* Ca2ScSbO6 (P21/c): r2SCAN+rVV10 formation energy per atom -3.04 eV atom⁻¹
* Pt3Sb4Se2 (P31m): r2SCAN+rVV10 formation energy per atom -0.38 eV atom⁻¹
* TmBi2O4I (P4/mmm): r2SCAN+D4 formation energy per atom -2.17 eV atom⁻¹
* ordered In0.2Al0.8Sb (Imm2): r2SCAN+rVV10 formation energy per atom -0.23 eV atom⁻¹
* Zn8In8Al7BO32 (Fmm2): r2SCANh formation energy per atom -2.23 eV atom⁻¹
* Hf35Ir (P-6m2), spin polarisation off: r²SCAN formation energy per atom -0.01 eV atom⁻¹
* Zr15VO32 (P1): r2SCAN0 formation energy per atom -3.73 eV atom⁻¹
* CuAs2O6 (C2/m): r2SCAN+U formation energy per atom -1.27 eV atom⁻¹
* Ba2MnTeO6 (Fm-3m): HSE06 formation energy per atom -2.17 eV atom⁻¹
* Hf2NbMn8Al (P3m1): r²SCAN formation energy per atom -0.14 eV atom⁻¹
* Zr2SiAsTe2 (P-4m2): optB86b-vdW formation energy per atom -0.88 eV atom⁻¹
* CsErCdTe3 (Cmcm): r2SCAN+rVV10 formation energy per atom -1.29 eV atom⁻¹